Relaxed structures from a DFT study of RhCl adsorbed on Si-terminated MnP-type RhSi(011) (axes b < a < c) precovered with 3.8 Cl per nm²

They can include metastable forms and reference structures, such as a clean host or a free molecule. Learned potentials proposed many of the starting structures, and made any amorphous part.

A slab (Cl7Rh49Si48), relaxed in rev-vdW-DF2 with the first 48 atoms held:
104
Lattice="13.2151 0 0 -5.5688 11.9845 0 0 0 25" pbc="T T F"
Si 12.645 1.027 6
Si 5.431 1.414 6
Si 7.949 4.023 6
Si 0.735 4.41 6
Si 3.253 7.019 6
Si 9.255 7.406 6
Si -1.443 10.016 6
Si 4.559 10.403 6
Rh 10.353 0.718 6.726
Rh 1.421 2.201 6.726
Rh 5.657 3.714 6.726
Rh 9.94 5.197 6.726
Rh 0.961 6.71 6.726
Rh 5.244 8.194 6.726
Rh -3.735 9.707 6.726
Rh 0.548 11.19 6.726
Rh 3.475 0.243 6.992
Rh 7.711 1.756 6.992
Rh -1.221 3.239 6.992
Rh 3.015 4.752 6.992
Rh 7.298 6.235 6.992
Rh -1.681 7.748 6.992
Rh 2.602 9.231 6.992
Rh 6.838 10.744 6.992
Si 3.701 2.543 7.718
Si 9.702 2.93 7.718
Si -0.995 5.539 7.718
Si 5.006 5.926 7.718
Si 7.524 8.535 7.718
Si 0.31 8.922 7.718
Si 2.828 11.531 7.718
Si -4.386 11.918 7.718
Si 0.161 2.173 8.795
Si 6.162 2.559 8.795
Si 8.68 5.169 8.795
Si 1.466 5.556 8.795
Si 3.984 8.165 8.795
Si -3.23 8.552 8.795
Si -0.712 11.161 8.795
Si 5.289 11.548 8.795
Rh 6.848 0.35 9.521
Rh 11.084 1.863 9.521
Rh 2.152 3.346 9.521
Rh 6.388 4.859 9.521
Rh -2.544 6.343 9.521
Rh 1.692 7.856 9.521
Rh 5.975 9.339 9.521
Rh -3.004 10.852 9.521
Rh 4.229 1.386 9.71
Rh 8.438 2.929 9.729
Rh -0.461 4.386 9.717
Rh 3.738 5.931 9.724
Rh 8.06 7.383 9.712
Rh -0.94 8.935 9.731
Rh 3.362 10.384 9.715
Rh 7.563 11.921 9.715
Si 9.13 0.72 10.494
Si 1.913 1.088 10.49
Si 4.416 3.726 10.458
Si 10.464 4.073 10.485
Si -0.27 6.701 10.472
Si 5.764 7.072 10.478
Si 8.232 9.704 10.468
Si 1.08 10.061 10.492
Si 5.615 0.454 11.573
Si 11.682 0.835 11.726
Si 0.946 3.436 11.717
Si 6.988 3.848 11.69
Si 9.48 6.428 11.71
Si 2.271 6.798 11.725
Si 4.778 9.428 11.712
Si -2.464 9.765 11.662
Rh 3.316 0.125 12.173
Rh 7.697 1.588 12.208
Rh -1.381 3.184 12.221
Rh 3.029 4.541 12.227
Rh 7.138 6.191 12.204
Rh -1.664 7.57 12.194
Rh 2.423 9.187 12.237
Rh 6.85 10.585 12.196
Rh 5.043 2.659 12.421
Rh 9.232 4.151 12.449
Rh 0.312 5.626 12.449
Rh 4.522 7.146 12.437
Rh 8.815 8.616 12.435
Rh -0.245 10.136 12.448
Rh 0.742 1.162 12.51
Rh 4.136 11.621 12.463
Si 2.794 2.288 13.243
Si 9.917 1.963 13.271
Si 5.234 4.969 13.277
Si -1.974 5.335 13.28
Si 0.508 7.946 13.281
Si 6.533 8.331 13.271
Si -4.189 10.915 13.289
Si 1.916 11.279 13.268
Rh 5.59 0.38 13.948
Cl 3.765 1.724 15.204
Cl 10.092 1.802 15.34
Cl 5.516 4.878 15.333
Cl -2.258 5.54 15.327
Cl 0.758 7.878 15.344
Cl 6.256 8.555 15.316
Cl -3.874 10.719 15.335

A slab (Cl7Rh49Si48), relaxed in rev-vdW-DF2 with the first 48 atoms held:
104
Lattice="13.2151 0 0 -5.5688 11.9845 0 0 0 25" pbc="T T F"
Si 12.645 1.027 6
Si 5.431 1.414 6
Si 7.949 4.023 6
Si 0.735 4.41 6
Si 3.253 7.019 6
Si 9.255 7.406 6
Si -1.443 10.016 6
Si 4.559 10.403 6
Rh 10.353 0.718 6.726
Rh 1.421 2.201 6.726
Rh 5.657 3.714 6.726
Rh 9.94 5.197 6.726
Rh 0.961 6.71 6.726
Rh 5.244 8.194 6.726
Rh -3.735 9.707 6.726
Rh 0.548 11.19 6.726
Rh 3.475 0.243 6.992
Rh 7.711 1.756 6.992
Rh -1.221 3.239 6.992
Rh 3.015 4.752 6.992
Rh 7.298 6.235 6.992
Rh -1.681 7.748 6.992
Rh 2.602 9.231 6.992
Rh 6.838 10.744 6.992
Si 3.701 2.543 7.718
Si 9.702 2.93 7.718
Si -0.995 5.539 7.718
Si 5.006 5.926 7.718
Si 7.524 8.535 7.718
Si 0.31 8.922 7.718
Si 2.828 11.531 7.718
Si -4.386 11.918 7.718
Si 0.161 2.173 8.795
Si 6.162 2.559 8.795
Si 8.68 5.169 8.795
Si 1.466 5.556 8.795
Si 3.984 8.165 8.795
Si -3.23 8.552 8.795
Si -0.712 11.161 8.795
Si 5.289 11.548 8.795
Rh 6.848 0.35 9.521
Rh 11.084 1.863 9.521
Rh 2.152 3.346 9.521
Rh 6.388 4.859 9.521
Rh -2.544 6.343 9.521
Rh 1.692 7.856 9.521
Rh 5.975 9.339 9.521
Rh -3.004 10.852 9.521
Rh 4.237 1.395 9.726
Rh 8.445 2.941 9.72
Rh -0.46 4.396 9.709
Rh 3.738 5.929 9.711
Rh 8.047 7.375 9.715
Rh -0.954 8.915 9.727
Rh 3.364 10.381 9.714
Rh 7.568 11.914 9.723
Si 9.114 0.716 10.474
Si 1.943 1.083 10.477
Si 4.416 3.715 10.473
Si 10.459 4.078 10.486
Si -0.266 6.712 10.493
Si 5.761 7.067 10.489
Si 8.259 9.668 10.52
Si 1.071 10.068 10.486
Si 9.429 6.49 11.58
Si 5.67 0.439 11.719
Si 11.662 0.811 11.708
Si 0.981 3.436 11.689
Si 6.956 3.822 11.681
Si 2.281 6.831 11.713
Si 4.778 9.419 11.7
Si -2.382 9.802 11.663
Rh 3.317 0.187 12.229
Rh 7.731 1.593 12.197
Rh -1.379 3.172 12.194
Rh 3.045 4.597 12.205
Rh -1.674 7.588 12.208
Rh 2.444 9.179 12.213
Rh 6.85 10.577 12.214
Rh 7.141 6.173 12.258
Rh 0.708 1.183 12.448
Rh 5.013 2.632 12.436
Rh 0.339 5.613 12.447
Rh 4.537 7.137 12.447
Rh 4.134 11.612 12.437
Rh 9.173 4.146 12.454
Rh -0.152 10.148 12.453
Rh 8.838 8.684 12.638
Si -4.161 11.003 13.067
Si 9.91 1.95 13.261
Si 2.736 2.365 13.256
Si 5.222 4.942 13.296
Si -1.817 5.192 13.29
Si 0.53 7.952 13.275
Si 6.494 8.356 13.313
Si 1.86 11.332 13.276
Rh 9.609 6.344 13.902
Cl -3.556 8.222 15.207
Cl 10.144 1.903 15.326
Cl 2.463 2.49 15.313
Cl 5.494 4.782 15.348
Cl 0.756 7.784 15.334
Cl 6.02 8.609 15.319
Cl 1.585 11.529 15.323

A slab (Cl7Rh49Si48), relaxed in rev-vdW-DF2 with the first 48 atoms held:
104
Lattice="13.2151 0 0 -5.5688 11.9845 0 0 0 25" pbc="T T F"
Si 12.645 1.027 6
Si 5.431 1.414 6
Si 7.949 4.023 6
Si 0.735 4.41 6
Si 3.253 7.019 6
Si 9.255 7.406 6
Si -1.443 10.016 6
Si 4.559 10.403 6
Rh 10.353 0.718 6.726
Rh 1.421 2.201 6.726
Rh 5.657 3.714 6.726
Rh 9.94 5.197 6.726
Rh 0.961 6.71 6.726
Rh 5.244 8.194 6.726
Rh -3.735 9.707 6.726
Rh 0.548 11.19 6.726
Rh 3.475 0.243 6.992
Rh 7.711 1.756 6.992
Rh -1.221 3.239 6.992
Rh 3.015 4.752 6.992
Rh 7.298 6.235 6.992
Rh -1.681 7.748 6.992
Rh 2.602 9.231 6.992
Rh 6.838 10.744 6.992
Si 3.701 2.543 7.718
Si 9.702 2.93 7.718
Si -0.995 5.539 7.718
Si 5.006 5.926 7.718
Si 7.524 8.535 7.718
Si 0.31 8.922 7.718
Si 2.828 11.531 7.718
Si -4.386 11.918 7.718
Si 0.161 2.173 8.795
Si 6.162 2.559 8.795
Si 8.68 5.169 8.795
Si 1.466 5.556 8.795
Si 3.984 8.165 8.795
Si -3.23 8.552 8.795
Si -0.712 11.161 8.795
Si 5.289 11.548 8.795
Rh 6.848 0.35 9.521
Rh 11.084 1.863 9.521
Rh 2.152 3.346 9.521
Rh 6.388 4.859 9.521
Rh -2.544 6.343 9.521
Rh 1.692 7.856 9.521
Rh 5.975 9.339 9.521
Rh -3.004 10.852 9.521
Rh 4.242 1.414 9.733
Rh 8.437 2.921 9.715
Rh -0.461 4.392 9.716
Rh 3.742 5.928 9.709
Rh 8.051 7.387 9.736
Rh -0.959 8.921 9.725
Rh 3.364 10.381 9.71
Rh 7.559 11.918 9.714
Si 9.12 0.707 10.482
Si 1.937 1.078 10.472
Si 4.413 3.72 10.493
Si 10.453 4.076 10.473
Si -0.271 6.712 10.482
Si 5.76 7.079 10.493
Si 8.24 9.71 10.487
Si 1.071 10.06 10.472
Si 7.014 3.8 11.566
Si 5.656 0.41 11.684
Si 11.66 0.813 11.718
Si 0.963 3.429 11.716
Si 9.439 6.463 11.666
Si 2.262 6.814 11.701
Si 4.793 9.441 11.717
Si -2.429 9.813 11.716
Rh 3.315 0.19 12.199
Rh 7.701 1.59 12.229
Rh -1.384 3.175 12.202
Rh 3.039 4.574 12.215
Rh 7.134 6.146 12.223
Rh -1.681 7.567 12.229
Rh 2.448 9.179 12.202
Rh 6.854 10.578 12.215
Rh 0.71 1.155 12.438
Rh 4.517 7.159 12.448
Rh -0.164 10.139 12.436
Rh 5.046 2.575 12.456
Rh 9.232 4.149 12.526
Rh 0.318 5.624 12.452
Rh 8.824 8.631 12.456
Rh 4.121 11.622 12.452
Si -1.978 5.333 13.061
Si 9.915 1.942 13.29
Si 2.732 2.326 13.278
Si 0.545 7.957 13.259
Si 6.541 8.325 13.279
Si -4.164 10.955 13.276
Si 1.849 11.302 13.287
Si 5.065 5.034 13.354
Rh 6.928 3.796 13.954
Cl 2.501 2.491 15.337
Cl 0.782 7.759 15.316
Cl 6.294 8.508 15.337
Cl -3.846 10.785 15.322
Cl 1.564 11.502 15.337
Cl 10.198 1.835 15.352
Cl 5.369 4.827 15.534

A slab (Cl7Rh49Si48), relaxed in rev-vdW-DF2 with the first 48 atoms held:
104
Lattice="13.2151 0 0 -5.5688 11.9845 0 0 0 25" pbc="T T F"
Si 12.645 1.027 6
Si 5.431 1.414 6
Si 7.949 4.023 6
Si 0.735 4.41 6
Si 3.253 7.019 6
Si 9.255 7.406 6
Si -1.443 10.016 6
Si 4.559 10.403 6
Rh 10.353 0.718 6.726
Rh 1.421 2.201 6.726
Rh 5.657 3.714 6.726
Rh 9.94 5.197 6.726
Rh 0.961 6.71 6.726
Rh 5.244 8.194 6.726
Rh -3.735 9.707 6.726
Rh 0.548 11.19 6.726
Rh 3.475 0.243 6.992
Rh 7.711 1.756 6.992
Rh -1.221 3.239 6.992
Rh 3.015 4.752 6.992
Rh 7.298 6.235 6.992
Rh -1.681 7.748 6.992
Rh 2.602 9.231 6.992
Rh 6.838 10.744 6.992
Si 3.701 2.543 7.718
Si 9.702 2.93 7.718
Si -0.995 5.539 7.718
Si 5.006 5.926 7.718
Si 7.524 8.535 7.718
Si 0.31 8.922 7.718
Si 2.828 11.531 7.718
Si -4.386 11.918 7.718
Si 0.161 2.173 8.795
Si 6.162 2.559 8.795
Si 8.68 5.169 8.795
Si 1.466 5.556 8.795
Si 3.984 8.165 8.795
Si -3.23 8.552 8.795
Si -0.712 11.161 8.795
Si 5.289 11.548 8.795
Rh 6.848 0.35 9.521
Rh 11.084 1.863 9.521
Rh 2.152 3.346 9.521
Rh 6.388 4.859 9.521
Rh -2.544 6.343 9.521
Rh 1.692 7.856 9.521
Rh 5.975 9.339 9.521
Rh -3.004 10.852 9.521
Rh 4.234 1.389 9.729
Rh 8.434 2.933 9.715
Rh -0.457 4.389 9.714
Rh 3.745 5.935 9.727
Rh 8.067 7.389 9.724
Rh -0.956 8.921 9.715
Rh 3.362 10.38 9.716
Rh 7.561 11.929 9.714
Si 8.257 9.714 10.426
Si 9.109 0.719 10.473
Si 1.951 1.077 10.488
Si 4.418 3.713 10.476
Si 10.467 4.069 10.48
Si -0.272 6.706 10.477
Si 5.768 7.065 10.487
Si 1.067 10.066 10.483
Si 5.652 0.421 11.722
Si 11.659 0.835 11.679
Si 0.968 3.429 11.715
Si 6.97 3.798 11.716
Si 9.483 6.409 11.699
Si 2.283 6.815 11.719
Si 4.754 9.413 11.679
Si -2.401 9.787 11.685
Rh 6.808 10.568 12.127
Rh 3.3 0.152 12.249
Rh 7.724 1.576 12.203
Rh -1.372 3.18 12.209
Rh 3.036 4.585 12.206
Rh 7.139 6.153 12.207
Rh -1.666 7.57 12.199
Rh 2.441 9.171 12.211
Rh 0.707 1.14 12.44
Rh 4.996 2.611 12.435
Rh 9.232 4.136 12.439
Rh 0.314 5.619 12.436
Rh 8.81 8.611 12.406
Rh 4.137 11.614 12.427
Rh 4.554 7.151 12.488
Rh -0.159 10.129 12.451
Si 6.565 8.28 13.217
Si -4.143 10.913 13.198
Si 9.924 1.948 13.271
Si 2.724 2.33 13.277
Si 5.227 4.921 13.277
Si -1.967 5.315 13.27
Si 0.533 7.931 13.277
Si 1.858 11.315 13.279
Rh 7.521 9.884 14.588
Cl 10.221 1.802 15.314
Cl 2.446 2.494 15.326
Cl 5.534 4.798 15.327
Cl -2.244 5.542 15.313
Cl 0.819 7.78 15.326
Cl 1.603 11.524 15.325
Cl 6.707 10.63 16.494

A slab (Cl7Rh49Si48), relaxed in rev-vdW-DF2 with the first 48 atoms held:
104
Lattice="13.2151 0 0 -5.5688 11.9845 0 0 0 25" pbc="T T F"
Si 12.645 1.027 6
Si 5.431 1.414 6
Si 7.949 4.023 6
Si 0.735 4.41 6
Si 3.253 7.019 6
Si 9.255 7.406 6
Si -1.443 10.016 6
Si 4.559 10.403 6
Rh 10.353 0.718 6.726
Rh 1.421 2.201 6.726
Rh 5.657 3.714 6.726
Rh 9.94 5.197 6.726
Rh 0.961 6.71 6.726
Rh 5.244 8.194 6.726
Rh -3.735 9.707 6.726
Rh 0.548 11.19 6.726
Rh 3.475 0.243 6.992
Rh 7.711 1.756 6.992
Rh -1.221 3.239 6.992
Rh 3.015 4.752 6.992
Rh 7.298 6.235 6.992
Rh -1.681 7.748 6.992
Rh 2.602 9.231 6.992
Rh 6.838 10.744 6.992
Si 3.701 2.543 7.718
Si 9.702 2.93 7.718
Si -0.995 5.539 7.718
Si 5.006 5.926 7.718
Si 7.524 8.535 7.718
Si 0.31 8.922 7.718
Si 2.828 11.531 7.718
Si -4.386 11.918 7.718
Si 0.161 2.173 8.795
Si 6.162 2.559 8.795
Si 8.68 5.169 8.795
Si 1.466 5.556 8.795
Si 3.984 8.165 8.795
Si -3.23 8.552 8.795
Si -0.712 11.161 8.795
Si 5.289 11.548 8.795
Rh 6.848 0.35 9.521
Rh 11.084 1.863 9.521
Rh 2.152 3.346 9.521
Rh 6.388 4.859 9.521
Rh -2.544 6.343 9.521
Rh 1.692 7.856 9.521
Rh 5.975 9.339 9.521
Rh -3.004 10.852 9.521
Rh 4.241 1.42 9.742
Rh 8.432 2.913 9.716
Rh -0.462 4.389 9.713
Rh 3.747 5.929 9.721
Rh 8.057 7.385 9.727
Rh -0.956 8.927 9.721
Rh 3.365 10.389 9.714
Rh 7.559 11.921 9.712
Si 9.134 0.71 10.494
Si 1.934 1.077 10.476
Si 4.426 3.716 10.526
Si 10.451 4.077 10.491
Si -0.283 6.708 10.476
Si 5.777 7.077 10.498
Si 8.241 9.708 10.479
Si 1.066 10.059 10.465
Si 5.607 0.42 11.632
Si 7.025 3.794 11.576
Si 11.665 0.831 11.707
Si 0.962 3.434 11.707
Si 9.496 6.436 11.714
Si 2.265 6.806 11.702
Si 4.804 9.455 11.711
Si -2.426 9.819 11.714
Rh 3.29 0.186 12.214
Rh 7.71 1.566 12.237
Rh -1.381 3.197 12.206
Rh 3.045 4.585 12.237
Rh 7.165 6.159 12.237
Rh -1.659 7.591 12.209
Rh 2.457 9.17 12.192
Rh 6.866 10.586 12.212
Rh 0.705 1.161 12.438
Rh 0.311 5.62 12.437
Rh 4.518 7.183 12.443
Rh 8.833 8.62 12.436
Rh 5.004 2.526 12.496
Rh 9.253 4.171 12.518
Rh -0.157 10.145 12.464
Rh 4.149 11.637 12.482
Si 1.853 11.297 13.062
Si 9.96 1.977 13.293
Si 2.694 2.335 13.299
Si 5.124 5.082 13.277
Si -1.954 5.346 13.293
Si 0.531 7.931 13.262
Si 6.562 8.326 13.264
Si -4.169 10.944 13.279
Rh 6.841 3.815 13.912
Cl 6.021 2.013 15.094
Cl 10.212 1.764 15.346
Cl 2.356 2.565 15.332
Cl 0.864 7.843 15.311
Cl 6.321 8.468 15.325
Cl -3.867 10.786 15.326
Cl -2.152 5.524 15.351

A slab (Cl6Rh48Si48), relaxed in rev-vdW-DF2 with the first 48 atoms held:
102
Lattice="13.2151 0 0 -5.5688 11.9845 0 0 0 25" pbc="T T F"
Si 12.645 1.027 6
Si 5.431 1.414 6
Si 7.949 4.023 6
Si 0.735 4.41 6
Si 3.253 7.019 6
Si 9.255 7.406 6
Si -1.443 10.016 6
Si 4.559 10.403 6
Rh 10.353 0.718 6.726
Rh 1.421 2.201 6.726
Rh 5.657 3.714 6.726
Rh 9.94 5.197 6.726
Rh 0.961 6.71 6.726
Rh 5.244 8.194 6.726
Rh -3.735 9.707 6.726
Rh 0.548 11.19 6.726
Rh 3.475 0.243 6.992
Rh 7.711 1.756 6.992
Rh -1.221 3.239 6.992
Rh 3.015 4.752 6.992
Rh 7.298 6.235 6.992
Rh -1.681 7.748 6.992
Rh 2.602 9.231 6.992
Rh 6.838 10.744 6.992
Si 3.701 2.543 7.718
Si 9.702 2.93 7.718
Si -0.995 5.539 7.718
Si 5.006 5.926 7.718
Si 7.524 8.535 7.718
Si 0.31 8.922 7.718
Si 2.828 11.531 7.718
Si -4.386 11.918 7.718
Si 0.161 2.173 8.795
Si 6.162 2.559 8.795
Si 8.68 5.169 8.795
Si 1.466 5.556 8.795
Si 3.984 8.165 8.795
Si -3.23 8.552 8.795
Si -0.712 11.161 8.795
Si 5.289 11.548 8.795
Rh 6.848 0.35 9.521
Rh 11.084 1.863 9.521
Rh 2.152 3.346 9.521
Rh 6.388 4.859 9.521
Rh -2.544 6.343 9.521
Rh 1.692 7.856 9.521
Rh 5.975 9.339 9.521
Rh -3.004 10.852 9.521
Rh 4.237 1.393 9.721
Rh 8.433 2.932 9.714
Rh -0.458 4.392 9.712
Rh 3.735 5.927 9.708
Rh 8.055 7.385 9.714
Rh -0.956 8.919 9.725
Rh 3.365 10.38 9.71
Rh 7.563 11.921 9.715
Si 9.113 0.716 10.473
Si 1.941 1.087 10.481
Si 4.419 3.715 10.473
Si 10.456 4.072 10.47
Si -0.265 6.707 10.482
Si 5.759 7.069 10.472
Si 8.242 9.7 10.473
Si 1.073 10.066 10.476
Si 5.663 0.431 11.717
Si 11.661 0.824 11.713
Si 0.975 3.438 11.709
Si 6.97 3.823 11.714
Si 9.44 6.459 11.677
Si 2.272 6.814 11.704
Si 4.779 9.42 11.711
Si -2.391 9.778 11.681
Rh 3.312 0.169 12.22
Rh 7.726 1.592 12.199
Rh -1.37 3.18 12.203
Rh 3.043 4.586 12.205
Rh 7.13 6.181 12.203
Rh -1.67 7.559 12.23
Rh 2.446 9.174 12.203
Rh 6.838 10.581 12.203
Rh 5.009 2.62 12.429
Rh 4.529 7.141 12.435
Rh -0.156 10.133 12.441
Rh 4.127 11.614 12.433
Rh 0.713 1.168 12.453
Rh 9.231 4.152 12.459
Rh 0.328 5.629 12.456
Rh 8.819 8.631 12.474
Si -1.976 5.324 13.054
Si -4.166 10.947 13.052
Si 9.913 1.943 13.261
Si 2.737 2.347 13.259
Si 5.222 4.947 13.271
Si 0.553 7.952 13.27
Si 6.526 8.314 13.271
Si 1.858 11.317 13.268
Cl 10.234 1.844 15.313
Cl 2.476 2.471 15.318
Cl 5.519 4.79 15.32
Cl 0.794 7.764 15.326
Cl 6.287 8.568 15.32
Cl 1.59 11.53 15.316
